Simulation summary

RhPt6Cu2 (space group P42/mnm); r2SCAN meta-GGA; volume: 14.4 Å³ per atom
monoclinic LiBaPb2 (space group P2_1/m); r2SCAN meta-GGA; volume: 32.1 Å³ per atom